First-principles data

| Compound | Space group | System | Theory | EPC constant λ |
|---|---|---|---|---|
| C1 Y1 | C2/m | - | linear response in r²SCAN | 0.51 |
| N1 O7 Sc8 | Fm-3m | - | linear response in r²SCAN | 0.55 |
| B1 Be2 Sc1 | Cmcm | spin-orbit: if heavy | linear response in r²SCAN | 0.54 |
| Ni3N | P6322 | - | linear response in r²SCAN | 0.31 |
| LiSc2O3 | P-3m1 | spin-orbit: if heavy | linear response in r²SCAN | 1.43 |
| C3 Sc1 W2 | R-3m | - | linear response in r²SCAN | 1.02 |
| C1 N4 Nb2 Ti3 | P-3m1 | - | linear response in r²SCAN | 0.52 |
| C5 Ti2 V3 | R-3m | spin-orbit: if heavy | linear response in r²SCAN | 0.66 |
| Ti4N3Cl2 | P-3m1 | spin-orbit: if heavy | linear response in r²SCAN | 0.61 |
| B2 C1 Ni2 Sc1 | I4/mmm | spin-orbit: if heavy | linear response in r²SCAN | 1.30 |
| trigonal BaSi2 | P-3m1 | spin-orbit: if heavy | linear response in r²SCAN | 0.35 |
| C12 Li1 Na1 | Pmmm | spin-orbit: if heavy | linear response in r²SCAN | 0.42 |
| Li3 Nb7 Pd2 | P4/mmm | - | linear response in PBEsol | 0.65 |
| Ba1 Zn5 | P6/mmm | spin-orbit: if heavy | linear response in r²SCAN | 0.70 |
| C4 N1 Nb4 Sc1 | P3m1 | - | linear response in r²SCAN | 0.93 |
| Nb3B2 | P4/mbm | - | linear response in r²SCAN | 0.21 |